Computed values

crystal & space group & case & functional & result \\
\hline
Br₂ICl & No. 12 & +1.5% isotropic strain within the (001) plane & HSE06+D3 & longest distance from Br to its first shell of neighbours 2.711 Å; strain normal to the (001) plane -1.387 % \\
K₃F₂Br & No. 71 & under uniaxial strain of +4.5% in the [100] direction & r2SCAN & longest distance from Br to its first shell of neighbours 3.557 Å; mean transverse strain -1.197 % \\
H5NBr2 & Imm2 & at 6 GPa & HSE06+D3 & longest distance from Br to its first shell of neighbours 2.013 Å; change in volume -22.40 % \\
RbLiBr₂ & No. 71 & at a pressure of 4.5 GPa & r2SCAN & longest distance from Br to its first shell of neighbours 2.435 Å; change in volume -16.11 % \\
Na2LiInBr2Cl4 & P1 & +0.8% uniaxial strain along [100] & r2SCAN & longest distance from Br to its first shell of neighbours 3.064 Å; mean transverse strain -0.225 % \\
Na₂TlInBr₄ & No. 10 & under uniaxial strain of -1.5% in the [100] direction & HSE06 & longest distance from Br to its first shell of neighbours 3.339 Å; mean transverse strain 0.478 % \\
Rb₂HOBr & No. 11 & under uniaxial strain of -1% in the [001] direction & r2SCAN & longest distance from Br to its first shell of neighbours 3.933 Å; mean transverse strain 0.314 % \\